Computed values

AM05 predicts that LaAu2Cu2 (I4/mmm) has a mean atomic volume of 19.0 A^3/atom.
r2SCAN gives Zr2Mo2C3N (R-3m) a calculated density of 7.623 g/cm^3, an average nearest-neighbor distance of 2.229 Å, an a of 3.195 Å, a c lattice constant of 31.37 Å and an average distance from the Mo site to its 6 nearest neighbors of 2.209 Å.
r2SCAN predicts that ZrIrSi (Pnma) has a Debye temperature Θ_D from the average sound velocity of 438.7 K.
GW (G₀W₀@r2SCAN) predicts that KLiCd3O4 (Cm) (on the lattice of KLiZn3O4) has a calculated E_gap of 2.10 eV.
SevenNet-0 (machine-learned potential) gives Y2Cu2Ge (Cmmm) a softest optical mode frequency at q = 0 (negative if unstable) of 74.64 cm^-1.
HSEsol predicts that Ti3Si5C8 (P3m1) (on the lattice of Zr3Si5C8) has a calculated E_gap of 1.53 eV.
EAM (force field) predicts that Ta2Co (I4/mcm) (+1.6% uniaxial strain along [001], other dimensions held) has an energy difference ΔE with respect to the unstrained lattice of 2.357 meV atom⁻¹ and a uniaxial stress (tension positive) of 2.937 GPa.
PET-MAD-S 1.6 (machine-learned potential) predicts that B2 HfRu (Pm-3m) (+3% uniaxial strain along [111]) has a softest optical mode frequency at q = 0 (negative if unstable) of 141.1 cm^-1.